Computed values

Formula  Case  Theory  Remark  Infrared band strength per cell for out-of-plane polarisation [km/mol]
α-cristobalite SiO2(101) with 4.9 single silanols per nm²  band of the Si-O stretch of OH bonded to Si (the lower in wavenumber of 2 such; 2 modes per cell) at the reacting site after the step O-H* + Mo(NMe2)4 → O-Mo(NMe2)3* + HNMe2, 1.6 nm² cell  rev-vdW-DF2  not checked against measurements; the product may have lower forms  48